Relaxed structures from a DFT study of an ordered monolayer of the phosphonic acid C6H6F9O3P (R-PO(OH)2 → RPO3H* + ½ H2, R = 1H,1H,2H,2H-perfluorohexyl) on bare Mo(110)

They can include metastable forms, forms that only their symmetry keeps from distorting, and reference structures, such as a clean host or a free molecule. Many lattices were held, and may come from another functional. Learned potentials proposed many of the starting structures, and made any amorphous part.

A slab (6 C, 9 F, 5 H, 24 Mo, 3 O and 1 P atoms), relaxed in rev-vdW-DF2 with the first 12 atoms held:
48
Lattice="-8.1684 0 0 -0.9076 -5.1342 0 0 0 36" pbc="T T F"
Mo -8.168 -3.851 1
Mo -5.446 -3.851 1
Mo -2.723 -3.851 1
Mo -6.353 -1.284 1
Mo -3.63 -1.284 1
Mo -0.908 -1.284 1
Mo -7.261 -2.567 3.223
Mo -4.538 -2.567 3.223
Mo -1.815 -2.567 3.223
Mo -5.446 0 3.223
Mo -2.723 0 3.223
Mo 0 0 3.223
Mo -3.646 -1.291 5.448
Mo -0.893 -1.277 5.448
Mo -8.166 -3.859 5.452
Mo -2.724 -3.851 5.46
Mo -5.448 -3.842 5.452
Mo -6.35 -1.282 5.464
Mo -3.658 -5.1 7.53
Mo -1.788 -2.6 7.528
Mo -6.362 -5.123 7.611
Mo -7.253 -2.581 7.608
Mo -4.55 -2.509 7.692
Mo -8.157 -0.071 7.693
O -2.365 -5.098 9.414
O -3.101 -2.63 9.442
P -2.64 -3.845 10.287
H -0.59 -3.209 10.526
H -4.528 -5.014 10.944
O -1.353 -3.445 11.116
H -5.111 -2.529 11.277
C -3.873 -4.319 11.499
F -6.637 -4.54 12.004
C -4.703 -3.167 12.081
H -3.359 -4.893 12.287
F -7.373 -1.962 12.473
H -4.11 -2.536 12.761
C -5.873 -3.754 12.851
C -6.818 -2.695 13.493
F -8.614 -4.266 13.746
F -1.562 -1.729 13.781
F -5.415 -4.579 13.863
F -6.056 -1.853 14.259
C -7.962 -3.26 14.399
C -0.883 -2.23 14.846
F -7.405 -3.762 15.54
F -0.333 -1.209 15.533
F -1.772 -2.866 15.643
